Q: What does PET-OMAD-S (machine-learned potential) give for RhTe in F-43m?
A: The K_0 is 103 GPa.

Task: estimate the SevenNet-0 (machine-learned potential) result for Y2CoSn8 in P4/mmm.
Answer: K_0 63 GPa